Calculations on the etch step (*Ge)2GeF2 + Cl2(g) → (*Ge)GeClF2 + *GeCl (Cl2 breaking the Ge-Ge back bond; once the site has reacted with 1 F2) on Ge(111) with a full layer of F, one on each top Ge atom (1.25 nm² cell) with ωB97M-V//r2SCAN+rVV10 (remark: r2SCAN+rVV10 missed its lab check on barriers; a lower path may exist; an adsorbed atom starts beneath the surface; its electronic state is in doubt) yield an activation energy from the adsorbed state of 1.45 eV, an apparent activation barrier relative to the separated reactants of 1.22 eV and an effective barrier, defined as the largest rise from any state to a later state of 1.45 eV.
Calculations on a Ge dopant on a Si site next to interstitial K in α-quartz O$_{2}$Si (space group P3$_{2}$21) (charge 0, spin 1/2, about C1 symmetry, nucleus: K with 8 O at 2.43 to 2.88 Å, part of the defect, 3.09 Å from the atom with the most spin) with PBEsol on HSE06 geometries (remark: this charge is never the stable one; the isotropic part lacks core polarization) yield a ³⁹K isotropic hyperfine coupling constant A$_{iso}$ of 1.48 MHz and an anisotropic ³⁹K hyperfine constant b (A∥ = a + 2b) of 0.10 MHz.
With PBEsol, we obtain for vacancy-assisted diffusion of substitutional Ga on Ag sites in Ag (space group Fm$\bar{3}$m) (path: the lowest for long-range travel) (remark: this method missed its lab check) a migration volume (positive if pressure raises the barrier) of 2.3 Å3, a dE_m/dε for in-plane biaxial strain, (111) plane (ε > 0 in tension, min. over orientations) of -25 meV/%, a strain derivative of the migration barrier for biaxial strain in the (111) plane (tensile positive), maximum over orientations of 0 meV/%, a (∂E$_{m}$/∂ε)_min over orientations, uniaxial stress along [100], tension positive of -48 meV/% and an upper limit over orientations of the slope of hopping barrier versus tensile strain, uniaxial loading along [100] of 20 meV/%.
Calculations on TaBr$_{5}$* + H* → TaBr$_{4}$* + HBr* on Al-terminated Al$_{3}$Ta(110) with a H precoverage of 17.2 per nm² (1.4 nm² cell) with optB88-vdW//rev-vdW-DF2 (remark: the same calculation in rev-vdW-DF2 missed its lab check on clean surfaces' barriers; the barrier may be too high, as the path starts above the reactants' lowest state; the layer rearranges into a higher form than its reference, and a lower one may exist; close to its periodic image, so may depend on the cell's size; the search may have missed a lower arrangement of the layer; may include a further rebuilding of the surface; the path's real top is probably higher; only an estimate, as no saddle converged; the clean surface's value is doubtful) yield a transition-state destabilisation relative to the clean surface, both energies referenced to the gas (positive = less stable) of 3.77 eV.
With binary-encounter-Bethe (BEB) theory on G0W0 levels//ωB97X-D3(BJ), we obtain for gaseous SeMe(SiH3) (name: methyl(silyl)selenium) (remark: not checked against measurements) an electron-impact total ionization cross section (TICS) at 10 eV of 0.297 Å², an electron-impact total ionization cross section (TICS) at 12 eV of 0.977 Å², an electron-impact total ionization cross section (TICS) at 15 eV of 2.72 Å², an electron-impact total ionization cross section (TICS) at 20 eV of 5.86 Å², an electron-impact total ionization cross section (TICS) at 30 eV of 9.86 Å² and an electron-impact total ionization cross section (TICS) at 50 eV of 12.3 Å².
With r2SCAN+rVV10//rev-vdW-DF2, we obtain for the reaction Co(tmeda)Cl2(g) + 5/2 Al(CH3)2Cl(g) → CoAl(s) + 3/2 AlCl3(g) + 9/2 C2H2(g) + 2 HCN(g) + 10 H2(g) (tmeda: tetramethylethylenediamine) (remark: this method missed its lab check, putting depositions too far uphill) an electronic energy change of the reaction, ΔE of 17.94 eV, a reaction free energy ΔG(T = 200 °C, p$_{i}$ = 1 bar for each gas) of 6.53 eV, a reaction free energy ΔG(T = 300 °C, p$_{i}$ = 1 bar for each gas) of 4.67 eV and a reaction free energy ΔG(T = 400 °C, p$_{i}$ = 1 bar for each gas) of 2.78 eV.
With r2SCAN molecular dynamics, we obtain for the recoil ejection of Al from the surface of fluorinated α-Al$_{2}$O$_{3}$ (0001) with terminal and bridging F coverages of 5.1 and 5.1 nm⁻² (kick along the outward normal to the Al atom, which has 5 Al-O and 1 Al-F bonds to the surface and lies 3.24 Å below the highest atom, 1.37 nm² cell at 0 K, one trajectory after a recoil of 24.94 eV) an aluminum height increase Δh at 4.1 fs of 0.54 Å, an aluminum height increase Δh at 8.49 fs of 1.07 Å, an aluminum height increase Δh at 12.35 fs of 1.52 Å, an aluminum height increase Δh at 17.22 fs of 2.06 Å, an aluminum height increase Δh at 21.62 fs of 2.50 Å and an aluminum height increase Δh at 27.46 fs of 3.04 Å.
Calculations on gaseous Zn(OH)(acac) (name: (acetylacetonato)(hydroxo)zinc) with binary-encounter-Bethe (BEB) theory on G0W0 levels//ωB97X-D3(BJ) (remark: not checked against measurements) yield an electron-impact total ionization cross section (TICS) at 10 eV of 0.0982 Å², an electron-impact total ionization cross section (TICS) at 12 eV of 0.678 Å², an electron-impact total ionization cross section (TICS) at 15 eV of 2.12 Å², an electron-impact total ionization cross section (TICS) at 20 eV of 5.73 Å², an electron-impact total ionization cross section (TICS) at 30 eV of 11.5 Å² and an electron-impact total ionization cross section (TICS) at 50 eV of 17.1 Å².
Calculations on polar orthorhombic (Pca21) ZrO2 with Sr on 3.12% of the cation sites, compensating vacancies on 1.56% of the O sites and uncompensated vacancies on 1.56% of the O sites (stress-free, one quasi-random Zr31SrO62 cell, single domain, axis 1 the long one and 3 along the polarization as counted from fluorite) with HSE06 (remark: not checked against measurements) yield a piezoelectric modulus d$_{33}$ of -1.9 pm/V, a piezoelectric modulus d$_{31}$ of -3.1 pm/V, a piezoelectric modulus d$_{32}$ of -2.8 pm/V, a piezoelectric modulus d$_{15}$ of -3.5 pm/V, a piezoelectric modulus d$_{24}$ of 7.3 pm/V and an effective thin-film piezoelectric constant d33,f, clamped in plane, along c of -3.62 pm/V.
With r2SCAN, we obtain for Pd migration by the vacancy mechanism in Nb2N (space group P-31m) (on Nb's site, paired with a vacancy of Nb) (remark: this method missed its lab check) an activation energy for diffusion with a frozen-in vacancy concentration of 2.88 eV.
With r2SCAN on HSE06 geometries, we obtain for an Os dopant on an Al site in w-AlN (charge 0, spin 1/2, about Cs symmetry, nucleus: N with 3 Al at 1.86 to 1.88 Å and 1 Os at 2.00 Å, 2.0 Å from the atom with the most spin) a quadrupolar coupling constant C$_{Q}$ for nitrogen-14 of -1.20 MHz and a site spin magnetisation (Voronoi-cell integration) of 0.044 electrons.
With r2SCAN, we obtain for a vanadium dopant on a Mg site in MgSe$_{4}$Zn$_{3}$ (space group P$\bar{4}$3m) (an ordered alloy) a Q$_{Bader}$(V), q = +1 of 1.43 e and a Q$_{Bader}$(V), q = 0 of 1.24 e.
With HSE06, we obtain for a N dopant on a S site next to a S vacancy defect in 2H-S$_{2}$W (2H polytype, at the measured lattice, charge -1, C1 symmetry, local vibrational mode: the 3rd highest of 4) a ν$_{harm}$ of 557 cm⁻¹.
With r2SCAN+rVV10, we obtain for a 5-atom Pt cluster on bare NiAl(110) (remark: this method missed its lab check; reactions weren't searched for, so a lower one may exist) an energy of the surface-bond-breaking configuration relative to the lowest-energy intact configuration of -0.67 eV.
Calculations on diffusion of the pair of substitutional As and a vacancy on Si sites along the coherent interface of C54 TiSi2(001) with O-terminated α-quartz SiO2(0001) (matched at 1:1 surface cells, rotated by 0.1°, SiO2 strained by -2.9% and -3.4%, with a the shortest axis and c the longest) with r2SCAN (remark: this method missed its lab check; an idealized interface) yield an energy change on moving the defect from bulk TiSi$_{2}$ to the boundary (negative if energetically favourable) of -2.40 eV.
With HSE06 ΔSCF, we obtain for an O atom (bonded to 3 Hf at 2.02 to 2.25 Å; 2.3 Å from the defect's centre; 3.3 Å into the amorphous HfO2 from the SiO2/HfO2 interface nearest the channel's upper face) at an O vacancy (charge +2; 2.7 Å into the amorphous HfO2 from the SiO2/HfO2 interface nearest the channel's upper face) in a stack of HfO$_{2}$ on Si(001) with an interfacial SiO$_{2}$ layer (remark: atoms' shifts narrowly missed their lab check; one small model of the interface; a final state kept from drawing electrons into an empty level; includes this model's interface dipole) an O 1s XPS chemical shift from the mean line inside the amorphous SiO$_{2}$ on the top face of the channel in the defect-free stack of -0.75 eV.
With LDA, we obtain for layered hexagonal (held flat) GaN with Mg on 25% of the cation sites and Mo on 8.33% of the cation sites (stress-free, one quasi-random Ga32Mg12Mo4N48 cell) (remark: not checked against measurements; an electronic state is unsure) a unit-cell dimension a of 3.372 Å and a lattice constant c of 4.526 Å.
With RPBE on rescaled r2SCAN geometries, we obtain for a freestanding NW (wire axis ∥ [111], D = 1.97 nm) of Ta (space group Im$\bar{3}$m) (48 atoms per repeat) a maximum atomic magnetic moment of 0.00 μB.
With r2SCAN, we obtain for a vanadium dopant on an Y site in YAG (Al$_{5}$O$_{12}$Y$_{3}$) (space group Ia$\bar{3}$d) a local magnetic moment on the V atom in charge state -1, within its PAW sphere of 2.64 μB.
With r2SCAN-D4//ωB97X-D3(BJ), we obtain for the vapor-phase ligand metathesis of TaF$_{5}$ with SiCl(CH$_{3}$)$_{3}$ giving TaClF$_{4}$ and SiF(CH$_{3}$)$_{3}$ (remark: not checked against measurements) an enthalpy barrier at 298 K with respect to the free reactants on the singlet potential energy surface of 28.2 kJ mol⁻¹.
With binary-encounter-Bethe (BEB) theory on Hartree-Fock orbitals with an ωB97M-V threshold, we obtain for gaseous Co(CO)(NO)(CNMe) (name: carbonyl(methyl isocyanide)(nitrosyl)cobalt) (remark: not checked against measurements; its ionization threshold is unsure; spin-contaminated) an electron-impact total ionization cross section (TICS) at 8 eV of 0.201 Å², an electron-impact total ionization cross section (TICS) at 10 eV of 0.552 Å², an electron-impact total ionization cross section (TICS) at 12 eV of 1.02 Å², an electron-impact total ionization cross section (TICS) at 15 eV of 1.80 Å², an electron-impact total ionization cross section (TICS) at 20 eV of 3.85 Å² and an electron-impact total ionization cross section (TICS) at 30 eV of 7.93 Å².
Calculations on Nb_4 on bare CoSi$_{2}$(111) terminated by a Si-Co-Si trilayer (lowest form found, unreacted with the surface) with r2SCAN+rVV10 (remark: this method missed its lab check; a much lower form counts as reacted only by a slightly stretched bond; rests on an intact structure that is metastable against reacting with the surface; the flat form isn't level) yield a dissociation energy for loss of one atom as an isolated adatom of -1.54 eV.
With DD-PBE0, we obtain for oxygen interstitial defect in amorphous In-Ga-Zn oxide of metal composition In:Ga:Zn = 1:1:2 (at a site where it rests at charge 0 as a peroxide ion, with O bonded to Ga at 1.89 Å, Ga at 1.97 Å, and O bonded to Zn at 2.10 Å, In at 2.14 Å, Fermi level at the conduction band minimum, against ½O2) (remark: a learned potential made the glass; not checked against measurements, and a related check on crystals missed; one site in one model; includes a lasting rearrangement of the glass) a charged-state formation energy (q = -2) of -2.27 eV.
With HSE06 on r2SCAN+rVV10 geometries, we obtain for 2H-WSe$_{2}$ (P63/mmc) substitutionally doped with phosphorus to 6.7×10²⁰ cm⁻³ (2.08% of the selenium sites) (bulk layered crystal, periodic array of neutral dopants, at the undoped r2SCAN+rVV10 lattice, no spin-orbit coupling) (remark: not checked against measurements; the sampled k-points may miss some valleys) a Fermi energy measured down from the top of the valence band in the dopant-free host with as many holes and a uniform neutralizing background of 0.310 eV.